formula  method  result
10^19.9 cm⁻³ Al-doped 4H-SiC from growth at 1900 °C and anion share 1  HSE06 defect energies in mass action  log10 of the hole concentration in cm⁻³ 18.78; log10 of the compensating charge concentration in cm⁻³ 16.62; supersaturation (μ − μ_sat) -0.0377 eV
TiN/HfO2/SiO2 (t_HfO2 = 1.9 nm, t_SiO2 = 0.7 nm, 2 Zr at cap plane, 3 N at O plane, 4 Mo at contact plane)  DFT (PBEsol)  ideal work of separation 7.47 J/m2